DFT results

Mn2RuRh [P4/mmm] by r2SCAN -> site moments (Mn) 3.58 μB, site moments (Ru) -0.41 μB, site moments (Rh) 0.48 μB
CePtCd [P-62m] by r2SCAN -> mean Bader basin volume (Ce) 21.2 Å³, mean Bader basin volume (Pt) 27.1 Å³, mean Bader basin volume (Cd) 21.0 Å³